At the r2SCAN+rVV10 level, KAsS3 in P21 shows a mean Bader atomic volume of potassium of 22.0 Å3, a mean Bader atomic volume of arsenic of 22.5 Å3 and a mean Bader atomic volume of sulfur of 28.5 Å3.
At the r2SCAN meta-GGA level, tetragonal NiTi<sub>5</sub>Sb<sub>2</sub> in I4/mcm, #140 shows a mean Bader atomic volume of titanium of 12.4 Å3, a mean Bader atomic volume of nickel of 18.4 Å3 and a mean Bader atomic volume of antimony of 28.9 Å3.
According to r2SCAN meta-GGA, Ba3Zn5 in C2/m has a mean Bader atomic volume of barium of 31.5 Å3 and a mean Bader atomic volume of zinc of 26.7 Å3.
According to r2SCAN meta-GGA, trigonal MoNb<sub>4</sub>Ti in P-3m1, #164 has a mean Bader atomic volume of titanium of 11.3 Å3, a mean Bader atomic volume of niobium of 18.0 Å3 and a mean Bader atomic volume of molybdenum of 20.8 Å3.
According to r2SCAN meta-GGA, hexagonal Mg<sub>3</sub>YP<sub>3</sub> in P6<sub>3</sub>/mmc, #194 has a mean Bader atomic volume of yttrium of 15.5 Å3, a mean Bader atomic volume of magnesium of 6.7 Å3 and a mean Bader atomic volume of phosphorus of 39.9 Å3.
According to r2SCAN meta-GGA, rhombohedral In<sub>4</sub>Ir<sub>2</sub>Mg in R-3m, #166 has a mean Bader atomic volume of magnesium of 8.9 Å3, a mean Bader atomic volume of iridium of 29.1 Å3 and a mean Bader atomic volume of indium of 22.8 Å3.
According to r2SCAN meta-GGA, tetragonal AuPt<sub>4</sub>Fe in P4/mmm, #123 has a mean Bader atomic volume of iron of 9.7 Å3, a mean Bader atomic volume of platinum of 16.4 Å3 and a mean Bader atomic volume of gold of 16.0 Å3.
According to r2SCAN meta-GGA, rhombohedral AlIn<sub>2</sub>Au<sub>4</sub>Ba in R-3m, #166 has a mean Bader atomic volume of barium of 28.2 Å3, a mean Bader atomic volume of gold of 26.7 Å3, a mean Bader atomic volume of indium of 21.1 Å3 and a mean Bader atomic volume of aluminum of 7.6 Å3.
According to r2SCAN+rVV10, AsSeS in P21 has a mean Bader atomic volume of arsenic of 22.5 Å3, a mean Bader atomic volume of selenium of 29.6 Å3 and a mean Bader atomic volume of sulfur of 28.1 Å3.
At the r2SCAN+U level, monoclinic PuMgCa<sub>2</sub>O<sub>6</sub> in P2<sub>1</sub>/c, #14 shows a mean Bader atomic volume of calcium of 11.8 Å3, a mean Bader atomic volume of magnesium of 4.7 Å3, a mean Bader atomic volume of plutonium of 13.4 Å3 and a mean Bader atomic volume of oxygen of 14.1 Å3.
At the r2SCAN meta-GGA level, monoclinic IrFrF<sub>6</sub> in C2/m, #12 shows a mean Bader atomic volume of francium of 41.1 Å3, a mean Bader atomic volume of iridium of 10.9 Å3 and a mean Bader atomic volume of fluorine of 16.5 Å3.
At the r2SCAN meta-GGA level, Pd2As in Cmc21 shows a mean Bader atomic volume of palladium of 15.8 Å3 and a mean Bader atomic volume of arsenic of 15.3 Å3.
At the r2SCAN meta-GGA level, orthorhombic NbY<sub>3</sub>N<sub>4</sub> in Cmmm, #65 shows a mean Bader atomic volume of yttrium of 12.6 Å3, a mean Bader atomic volume of niobium of 12.1 Å3 and a mean Bader atomic volume of nitrogen of 14.1 Å3.
According to r2SCAN+rVV10, rhombohedral ZrS<sub>2</sub> in R-3m, #166 has a mean Bader atomic volume of zirconium of 12.3 Å3 and a mean Bader atomic volume of sulfur of 29.0 Å3.
At the r2SCAN meta-GGA level, LaYAg2 in P4/mmm shows a mean Bader atomic volume of lanthanum of 23.8 Å3, a mean Bader atomic volume of yttrium of 18.2 Å3 and a mean Bader atomic volume of silver of 30.5 Å3.
According to r2SCAN meta-GGA, Y3Pt4Ge13 in R3c has a mean Bader atomic volume of yttrium of 15.1 Å3, a mean Bader atomic volume of platinum of 22.1 Å3 and a mean Bader atomic volume of germanium of 18.2 Å3.
According to r2SCAN+rVV10, rhombohedral ScY<sub>2</sub>LaSe<sub>6</sub> in R3, #146 has a mean Bader atomic volume of lanthanum of 22.5 Å3, a mean Bader atomic volume of yttrium of 15.4 Å3, a mean Bader atomic volume of scandium of 11.2 Å3 and a mean Bader atomic volume of selenium of 36.7 Å3.
According to r2SCAN meta-GGA, Ca3Ru in Pnma has a mean Bader atomic volume of calcium of 18.5 Å3 and a mean Bader atomic volume of ruthenium of 59.3 Å3.
According to r2SCAN meta-GGA, hexagonal Sn<sub>3</sub>AlTi<sub>5</sub> in P6<sub>3</sub>/mcm, #193 has a mean Bader atomic volume of titanium of 12.6 Å3, a mean Bader atomic volume of aluminum of 18.4 Å3 and a mean Bader atomic volume of tin of 27.3 Å3.
According to r2SCAN meta-GGA, Ba3CrN4 in Pnma has a mean Bader atomic volume of barium of 24.0 Å3, a mean Bader atomic volume of chromium of 7.6 Å3 and a mean Bader atomic volume of nitrogen of 16.7 Å3.
At the r2SCAN meta-GGA level, monoclinic In<sub>6</sub>Rh<sub>5</sub>Ni in P2/m, #10 shows a mean Bader atomic volume of nickel of 13.9 Å3, a mean Bader atomic volume of rhodium of 18.0 Å3 and a mean Bader atomic volume of indium of 15.2 Å3.
At the r2SCAN meta-GGA level, Ce<sub>5</sub>CuSn<sub>3</sub> in No. 193 shows a mean Bader atomic volume of cerium of 24.6 Å3, a mean Bader atomic volume of copper of 23.4 Å3 and a mean Bader atomic volume of tin of 38.7 Å3.
At the r2SCAN meta-GGA level, tetragonal SnPt<sub>12</sub>Mn<sub>3</sub> in P4/mmm, #123 shows a mean Bader atomic volume of manganese of 9.6 Å3, a mean Bader atomic volume of platinum of 16.9 Å3 and a mean Bader atomic volume of tin of 13.3 Å3.
At the r2SCAN meta-GGA level, Hf3Al4C6 in R-3m shows a mean Bader atomic volume of hafnium of 11.2 Å3, a mean Bader atomic volume of aluminum of 4.3 Å3 and a mean Bader atomic volume of carbon of 17.4 Å3.
According to r2SCAN+U, monoclinic NiP<sub>2</sub>TeO<sub>8</sub> in P2<sub>1</sub>/m, #11 has a mean Bader atomic volume of nickel of 10.1 Å3, a mean Bader atomic volume of phosphorus of 2.8 Å3, a mean Bader atomic volume of tellurium of 14.5 Å3 and a mean Bader atomic volume of oxygen of 14.4 Å3.
At the r2SCAN meta-GGA level, tetragonal Zn<sub>2</sub>Mg<sub>6</sub>Ba in P4/mmm, #123 shows a mean Bader atomic volume of barium of 29.4 Å3, a mean Bader atomic volume of magnesium of 19.0 Å3 and a mean Bader atomic volume of zinc of 38.3 Å3.
According to r2SCAN meta-GGA, monoclinic Ca<sub>2</sub>SiO<sub>4</sub> in P2<sub>1</sub>/c, #14 has a mean Bader atomic volume of calcium of 12.1 Å3, a mean Bader atomic volume of silicon of 2.8 Å3 and a mean Bader atomic volume of oxygen of 16.8 Å3.
According to r2SCAN meta-GGA, La2AuP2O in C2/m has a mean Bader atomic volume of lanthanum of 20.3 Å3, a mean Bader atomic volume of gold of 24.5 Å3, a mean Bader atomic volume of phosphorus of 24.1 Å3 and a mean Bader atomic volume of oxygen of 13.9 Å3.
According to r2SCAN meta-GGA, hexagonal Cu<sub>3</sub>Pt<sub>2</sub>Ca in P6/mmm, #191 has a mean Bader atomic volume of calcium of 12.9 Å3, a mean Bader atomic volume of platinum of 20.5 Å3 and a mean Bader atomic volume of copper of 14.1 Å3.
At the r2SCAN meta-GGA level, Ti2Rh6B in Fm-3m shows a mean Bader atomic volume of titanium of 9.5 Å3, a mean Bader atomic volume of rhodium of 16.0 Å3 and a mean Bader atomic volume of boron of 5.2 Å3.
At the r2SCAN meta-GGA level, tetragonal Ru<sub>5</sub>HfSc<sub>4</sub> in P4/mmm, #123 shows a mean Bader atomic volume of scandium of 10.0 Å3, a mean Bader atomic volume of hafnium of 12.7 Å3 and a mean Bader atomic volume of ruthenium of 22.2 Å3.
At the r2SCAN meta-GGA level, tetragonal Ru<sub>2</sub>NbMg in P4/mmm, #123 shows a mean Bader atomic volume of magnesium of 5.2 Å3, a mean Bader atomic volume of niobium of 12.6 Å3 and a mean Bader atomic volume of ruthenium of 21.8 Å3.